Calculated properties

Crystal  Case  Method  Remark  Energy relative to AbC AbbA stacking [meV per unit cell]  d_int (distance between the layers' facing atomic planes) [Å]
bilayer of GaSe-type GaInSe2 (Se-In-Ga-Se from the bottom) on SnSe2 midway between AbC AbbA and AbC BccB stacking  stacking written from the bottom layer up, anion sites capitalized, lattice mismatch fully accommodated by strain  rev-vdW-DF2  not checked against measurements; sensitive to the choice of valence shells  22.21  3.160